Within r²SCAN on PBEsol geometries, Si randomly substituted for Ti in Ti [P63/mmc, #194] (6.2 for every 100 atomic sites of the perfect crystal) is found to have a density of states at the Fermi level of 0.86 states/(eV atom). A free-standing [110] nanowire (d = 0.61 nm) of AlPt [P213, #198] (14-atom Al7Pt7 repeat unit) was studied in r²SCAN (remark: partly reconstructed from the ideal cut), where its density of states at the Fermi level equals 0.462 states/(eV atom). Within LDA on PBEsol geometries, randomly placed Ru atoms on Al sites in Ru2Al3 [I4/mmm] (6.0 per 100 lattice sites, or 10% of the Al sites) (remark: run without spin, though such a defect may be magnetic) is found to have a density of states at the Fermi level of 0.53 states/(eV atom). Within PBEsol on rescaled r²SCAN geometries, a free-standing [001] nanowire (d = 0.64 nm) of Ni2Si [Pnma, #62] (21-atom Ni14Si7 repeat unit) is found to have a density of states at the Fermi level of 0.520 states/(eV atom). Within LDA on PBEsol geometries, randomly placed interstitial N atoms in Cu [Fm-3m] (5.8 per 100 lattice sites) is found to have a density of states at the Fermi level of 0.32 states/(eV atom). Within r²SCAN on PBEsol geometries, the amorphous phase of Pt2Si (from a melt-quench simulation) (remark: even the perfect host changes shape in PBEsol, so it may not keep this structure; a learned potential made the glass) is found to have a density of states at the Fermi level of 0.32 states/(eV atom) and an energy above the I4/mmm crystal of 0.216 eV/atom. Randomly placed Al atoms on Ti sites in TiAl [P4/mmm] (5.9 per 100 lattice sites, or 12% of the Ti sites) was studied in GGA-PBEsol, where its density of states at the Fermi level equals 0.72 states/(eV atom). Vacancies created by randomly removing Sc atoms in AlSc [Pm-3m, #221] (Sc-site fraction 12%, overall site fraction 6.1/100) was studied in GGA-PBEsol, where its density of states at the Fermi level equals 0.54 states/(eV atom).